Crystal; Symmetry; System; Theory; Remark; Result
NaAgIn2Te4(100) surface; I-42m, no. 121; slab thickness = 12.8 Å; r2SCAN+rVV10; -; calculated smallest direct gap 0.781 eV
LaRhSn(10-10) surface; P-62m, no. 189; slab thickness = 12.8 Å; HSE; doubtful: it includes the strain energy of another functional's geometry; surface energy 1.1 J/m²
cesium zirconate (Cs2ZrO3); Cmcm, no. 63; neutral missing cesium atom (v_Cs), 36-atom cell, μi = μi(pure element); HSE; doubtful: it includes the strain energy of another functional's geometry; defect formation energy 4.0 eV
La2HfZrPt2(001) surface; Ibam, no. 72; slab thickness = 7.0 Å; HSE; -; density of states within about 0.2 eV of the Fermi level 0.884 states/eV per atom
Sc2HfSiO7; Cm, no. 8; selenium incorporated on the oxygen sublattice (Se_O) (site 3 of 5), 14.3% Se substitution; HSE; -; "calculated widest gap near the Fermi level 4.507 eV; calculated gap between filled and empty levels 4.507 eV"
MgSnSi2O6; C2/c; -; DFT-LDA; -; "calculated widest gap near the Fermi level 3.129 eV; calculated gap between filled and empty levels 3.129 eV"
Ti2In3(110) surface; P4/m, no. 83; slab thickness = 9.5 Å; r²SCAN; -; "mean distance to the nearest neighbour 2.875 Å; distance between the film's outermost nuclei 9.745 Å; shortest distance between two atoms 2.760 Å"
ScBi2S4Br; C2/m, no. 12; neutral antisite sulfur on the bismuth sublattice (S_Bi), 48-atom cell, μi = μi(pure element); MACE-MPA-0 (machine-learned potential); -; defect formation energy 2.5 eV
Sc5SiS5(100) surface; C2/m, no. 12; slab thickness = 11.0 Å; MACE-MPA-0 (machine-learned potential); -; surface energy 1.3 J/m²
BaPdO3(010) surface; C2/m, no. 12; slab thickness = 11.3 Å; r²SCAN; -; electron affinity 3.8 eV
Ru2NiAgAl6; C2; Zn substituting for Al (site 4 of 6), 1 in 18; GGA-PBEsol; -; substitution energy 0.8 eV
In2Ga3PSb4; Cm; neutral In vacancy (site 1 of 2), 30-atom cell; HSE; doubtful: the moment doesn't fit the electron count, so bands are partly filled on this k-mesh; "calculated gap between filled and empty levels 0.000 eV; net spin moment of the cell 1.5 μB; largest spin moment on one atom 0.103 μB"
TmAl2; Fd-3m, no. 227; yttrium incorporated on the thulium sublattice (Y_Tm), substituted fraction x = 1/8; GGA-PBEsol; -; "density of states within about 0.4 eV of the Fermi level 2.483 states/eV per atom; spin polarisation near the Fermi level -77.66 %; net spin moment of the cell 9.117 μB; largest spin moment on one atom 1.320 μB"
Sc6RuTeSe; P-6; -; PET-OMAD-S (machine-learned potential); -; "transverse speed of sound in a polycrystal 2.490 km/s; elastic Debye temperature 303.9 K"
SrAu4Zn6; P-6m2, no. 187; neutral missing zinc atom (v_Zn) (11-fold site), calculated in a cell of 33 atoms; vdW-DF-cx; -; density of states within about 0.4 eV of the Fermi level 0.345 states/eV per atom
Ti2Sn; P63/mmc; Li substituting for Sn, 1 in 12; r²SCAN; doubtful; substitution energy 2.2 eV